Computed values

With r2SCAN+rVV10, we obtain for CaLa2Y3Te6 (C2/m) an average partial charge on calcium by Bader partitioning of 1.43 e, an average partial charge on lanthanum by Bader partitioning of 1.42 e, an average partial charge on yttrium by Bader partitioning of 1.68 e and an average partial charge on tellurium by Bader partitioning of -1.55 e.
With r²SCAN, we obtain for BiNi9TeS8 (P4/mmm) an average partial charge on bismuth by Bader partitioning of 0.99 e, an average partial charge on nickel by Bader partitioning of 0.49 e, an average partial charge on tellurium by Bader partitioning of -0.06 e and an average partial charge on sulfur by Bader partitioning of -0.67 e.
Calculations on C26H31N3O6 (P1) with r2SCAN+rVV10 yield an average partial charge on carbon by Bader partitioning of 0.32 e, an average partial charge on hydrogen by Bader partitioning of 0.06 e, an average partial charge on oxygen by Bader partitioning of -1.21 e and an average partial charge on nitrogen by Bader partitioning of -0.96 e.
With r²SCAN, we obtain for Ba5Ru2O9Cl2 (P63/mmc) an average partial charge on barium by Bader partitioning of 1.61 e, an average partial charge on ruthenium by Bader partitioning of 2.04 e, an average partial charge on oxygen by Bader partitioning of -1.16 e and an average partial charge on chlorine by Bader partitioning of -0.84 e.
Calculations on La4AgTe3 (P2/c) with r2SCAN+rVV10 yield an average partial charge on silver by Bader partitioning of -1.60 e, an average partial charge on lanthanum by Bader partitioning of 1.49 e and an average partial charge on tellurium by Bader partitioning of -1.45 e.
Calculations on Ba2Ga3Sn (Fmmm) with r²SCAN yield an average partial charge on barium by Bader partitioning of 1.25 e, an average partial charge on gallium by Bader partitioning of -0.54 e and an average partial charge on tin by Bader partitioning of -0.88 e.
Calculations on Y3Te4 (C2/m) with r2SCAN+rVV10 yield an average partial charge on yttrium by Bader partitioning of 1.78 e and an average partial charge on tellurium by Bader partitioning of -1.33 e.
With r²SCAN, we obtain for Pt4Ag7 (Cm) an average partial charge on platinum by Bader partitioning of -0.29 e and an average partial charge on silver by Bader partitioning of 0.17 e.
With r2SCAN+U+rVV10, we obtain for Cs2VI5 (Fmm2) an average partial charge on cesium by Bader partitioning of 0.84 e, an average partial charge on vanadium by Bader partitioning of 1.40 e and an average partial charge on iodine by Bader partitioning of -0.61 e.
With r²SCAN, we obtain for Fe8Al4C (Pmm2) an average partial charge on iron by Bader partitioning of -0.39 e, an average partial charge on aluminum by Bader partitioning of 1.22 e and an average partial charge on carbon by Bader partitioning of -1.79 e.
Calculations on Ag8Zn4Bi (I4/mmm) with r²SCAN yield an average partial charge on silver by Bader partitioning of -0.13 e, an average partial charge on zinc by Bader partitioning of 0.22 e and an average partial charge on bismuth by Bader partitioning of 0.19 e.
Calculations on Sb3TeI7 (P3m1) with r2SCAN+rVV10 yield an average partial charge on antimony by Bader partitioning of 0.95 e, an average partial charge on tellurium by Bader partitioning of -0.32 e and an average partial charge on iodine by Bader partitioning of -0.36 e.
With r²SCAN, we obtain for Y3ScAl8 (R3m) an average partial charge on yttrium by Bader partitioning of 1.38 e, an average partial charge on scandium by Bader partitioning of 1.35 e and an average partial charge on aluminum by Bader partitioning of -0.69 e.
Calculations on Ba2RhPt3Bi4 (P-4m2) with r2SCAN+rVV10 yield an average partial charge on barium by Bader partitioning of 1.31 e, an average partial charge on rhodium by Bader partitioning of -0.58 e, an average partial charge on platinum by Bader partitioning of -1.02 e and an average partial charge on bismuth by Bader partitioning of 0.26 e.
Calculations on HfCu (P4mm) with r²SCAN yield an average partial charge on hafnium by Bader partitioning of 0.98 e and an average partial charge on copper by Bader partitioning of -0.89 e.
With r²SCAN, we obtain for BaZn2 (Imma) an average partial charge on barium by Bader partitioning of 1.09 e and an average partial charge on zinc by Bader partitioning of -0.55 e.
Calculations on Zr6RuIn (R-3) with r²SCAN yield an average partial charge on zirconium by Bader partitioning of 0.65 e, an average partial charge on ruthenium by Bader partitioning of -2.52 e and an average partial charge on indium by Bader partitioning of -1.41 e.
Calculations on Ni2CoSe4 (P-1) with r²SCAN yield an average partial charge on nickel by Bader partitioning of 0.48 e, an average partial charge on cobalt by Bader partitioning of 0.57 e and an average partial charge on selenium by Bader partitioning of -0.38 e.
Calculations on ferroelectric Sn2P2S6 with r²SCAN yield an average partial charge on tin by Bader partitioning of 1.14 e, an average partial charge on phosphorus by Bader partitioning of 1.34 e and an average partial charge on sulfur by Bader partitioning of -0.83 e.
With r2SCAN+rVV10, we obtain for PdV2Se6 (C2/m) an average partial charge on palladium by Bader partitioning of 0.13 e, an average partial charge on vanadium by Bader partitioning of 1.39 e and an average partial charge on selenium by Bader partitioning of -0.49 e.
Calculations on Nb2PtSe6 (C2/m) with r2SCAN+rVV10 yield an average partial charge on platinum by Bader partitioning of 0.19 e, an average partial charge on niobium by Bader partitioning of 1.56 e and an average partial charge on selenium by Bader partitioning of -0.55 e.
With r2SCAN+rVV10, we obtain for Rb2PtPo2 (Immm) an average partial charge on rubidium by Bader partitioning of 0.76 e, an average partial charge on platinum by Bader partitioning of -0.63 e and an average partial charge on polonium by Bader partitioning of -0.44 e.
Calculations on MoCr7 (R-3m) with r²SCAN yield an average partial charge on molybdenum by Bader partitioning of -0.45 e and an average partial charge on chromium by Bader partitioning of 0.06 e.
With r2SCAN+rVV10, we obtain for CsRbSnSe3 (C2/m) an average partial charge on cesium by Bader partitioning of 0.81 e, an average partial charge on rubidium by Bader partitioning of 0.82 e, an average partial charge on tin by Bader partitioning of 1.26 e and an average partial charge on selenium by Bader partitioning of -0.96 e.